Calculated properties

W<sub>4</sub>Ti intermetallic (R-3m) | EAM (force field) | atomic volume: 16.3 Å³/atom